Simulation summary

Crystal, Symmetry, System, Theory, Theoretical E_gap [eV]
Au6Sn2Bi3Sb, #38, uniaxial [001] strain of -0.8%, vdW-DF2, 0.00
scandium disilicide, #63, [010]–[100] shear strain: +1.5%, DFT-PBEsol, 0.00
K3ClBr2, P-3m1, -, SOGGA11-X, 7.01
RuCoNi2Al6, #156, -, HSE12, 0.00